Computed values

The reaction O-SiHMe2* + NH3 → O-SiMe2(NH2)* + H2 (co-reactant's ligand exchange; following O-H* + SiH2Me2 → O-SiHMe2* + H2; the grafted Si is bonded to one O of the surface) on α-cristobalite SiO2(101) with 4.9 single silanols per nm² (1.63 nm² cell) was studied in RPBE//r2SCAN+rVV10 (remark: not checked against measurements), where its pre-reaction adsorption energy (negative = energetically favorable) equals -0.34 eV, its E_rxn (non-interacting reactants to non-interacting products) equals -0.61 eV, its ΔE (separated reactants → adsorbed products, before desorption) equals -0.60 eV and its ΔE for desorption of the volatile product equals 0.00 eV. The reaction N-Ti(NMe2)3* + N2H4 → N-Ti(NMe2)2(NHNH2)* + HNMe2 (co-reactant's ligand exchange; following N-H* + Ti(NMe2)4 → N-Ti(NMe2)3* + HNMe2; the grafted Ti is bonded to one NH of the surface) on NH2/NH-terminated β-Si3N4(0001) (6.0 and 6.0 nm⁻², respectively) (slab area 1.50 nm² per cell) was studied in r2SCAN+rVV10 (remark: not checked against measurements), where its pre-reaction adsorption energy (negative = energetically favorable) equals -0.71 eV, its E_rxn (non-interacting reactants to non-interacting products) equals -0.01 eV, its E_rxn at the preferred site among those considered (non-interacting reactants to non-interacting products) equals -0.37 eV, its ΔE (separated reactants → adsorbed products, before desorption) equals -0.02 eV and its ΔE for desorption of the volatile product equals 0.01 eV. Within HSE06-D3(BJ)//r2SCAN+rVV10, the reaction O-H* + FeCp2 → O-Fe(C5H5)* + CpH (first ligand exchange) on hydroxylated monoclinic HfO2(-111) surface with terminal and bridging OH densities of 2.3 and 2.3 nm⁻², respectively (periodic surface cell, 1.31 nm²) (remark: not checked against measurements) is found to have a ΔE_ads before reaction (negative if bound) of -0.93 eV, a reaction energy with both reactants and products at infinite separation of 0.07 eV and an energy change from the separated reactants to the separated products, at the energetically preferred site found of 0.42 eV. Within rev-vdW-DF2//r2SCAN+rVV10, the reaction Ga(CH3)3(g) → Ga(CH3)2* + CH3* (dissociative adsorption) at the two atoms of one dimer (bare As and bare As) on β phase of the clean AlAs(001)-c(4×4) surface (dimer located midway along its block, lateral cell area 1.28 nm²) (remark: not checked against measurements) is found to have a ΔE_ads before reaction (negative if bound) of -0.54 eV and a reaction energy with the separated reactants as the zero of energy, to the product of -0.92 eV. The reaction H2O(g) → OH* + H* (dissociative adsorption; OH goes to the Ga atom and H to the As atom) at the two atoms of one dimer (bare Ga and bare As) on bare GaAs(001)-c(4×4)α (dimer located midway along its block, lateral cell area 1.28 nm²) was studied in RPBE//r2SCAN+rVV10 (remark: not checked against measurements), where its ΔE_ads before reaction (negative if bound) equals -0.26 eV and its reaction energy with the separated reactants as the zero of energy, to the product equals 0.15 eV. The etch step (*Ge)2(*GeH)Ge(OCH3) + H2O(g) → (*Ge)2Ge(OCH3)(OH) + *GeH2 (H2O breaking the Ge-Ge dimer bond) on (100) germanium with a 2×1 dimer reconstruction and every dimer atom singly H-terminated (supercell cross-section 1.28 nm²) was studied in r2SCAN+rVV10 (remark: not checked against measurements), where its energy of adsorption before reaction (negative = favourable) equals -0.44 eV and its product energy minus the sum of the isolated reactant energies equals -0.17 eV. The etch step CH2F2(g) → CH2F (on 1 Si) + F (on 1 Si) (CH2F2 breaking its C-F bond) on Si(111)-(2×2) in the adatom/rest-atom reconstruction, adsorbate-free (1.54 nm^2 surface supercell) was studied in HSE06-D3(BJ)//r2SCAN+rVV10 (remark: not checked against measurements), where its adsorption energy of the reactant in the initial state, negative when bound equals -0.26 eV and its reaction energy with the separated reactants as the zero of energy equals -3.30 eV. The ligand transfer F* + Hhfac → hfac* + HF, which hands hfac to a top Li atom (originally bonded to 5 F) on LiF(100) (1.18 nm^2 surface supercell) was studied in r2SCAN+rVV10 (remark: not checked against measurements), where its adsorption energy of the reactant in the initial state, negative when bound equals -0.82 eV and its E_rxn for the most stable form of the surface found, isolated reactants to isolated products equals 0.64 eV. The reaction SiH2(NEt2)2 → SiH2(NEt2)* + NEt2* (dissociative adsorption) on bare α-Al2O3(0001) (1.37 nm² cell) was studied in r2SCAN+rVV10 (remark: not checked against measurements), where its pre-reaction adsorption energy (negative = energetically favorable) equals -3.38 eV, its E_rxn of the product vs. separated reactants equals -1.87 eV and its reaction energy referenced to the separated reactants, for the most favorable site found equals -2.09 eV. The ligand transfer O* + BBr3 → O-BBr2* + Br*, which hands Br to a top Mg atom (originally bonded to 5 O) on (100)-oriented MgO with a clean surface (1.41 nm^2 surface supercell) was studied in r2SCAN+rVV10 (remark: not checked against measurements), where its adsorption energy of the reactant in the initial state, negative when bound equals -2.38 eV. The etch step *GaCl + HF(g) → *GaCl-F + H (on 1 N) (HF splitting its H-F bond) on GaN(0001), with three Cl for every four top Ga atoms (at a site where one Ga atom starts bonded to N at 1.94, N at 1.95, N at 1.97, Cl at 2.17 Å, 1.05 nm² cell) was studied in ωB97M-V//r2SCAN+rVV10 (remark: not checked against measurements; the polar slab has an unscreened field), where its adsorption energy of the reactant in the initial state, negative when bound equals -0.43 eV and its reaction energy with the separated reactants as the zero of energy equals 0.47 eV. Within r2SCAN+rVV10, the reaction B2H6(g) → BH3* + BH3(g) (dissociative adsorption) at two neighbouring rebonded atoms at a step's foot (bare Ge and bare Ge) on otherwise hydrogen-covered silicon (001)-(2×1) surface with SB steps in the rebonded configuration (periodic surface cell, 4.73 nm²) (remark: not checked against measurements) is found to have a ΔE_ads before reaction (negative if bound) of -0.23 eV and a reaction energy with both reactants and products at infinite separation of 0.76 eV.